Computed values

1. β-Si₃N₄(0001) terminated with 6.0 NH₂/nm² and 6.0 NH/nm², etch step (*N)2(*NH)SiF + HCl(g) → (*N)2SiClF···*NH2 (HCl adding across the Si-N back bond (to *NH)), surface unit cell of 1.50 nm²: r²SCAN+rVV10 (remark: not checked against measurements; a proton is already shared or passed in the adsorbed state) adsorption energy before reaction (negative if bound) -1.11 eV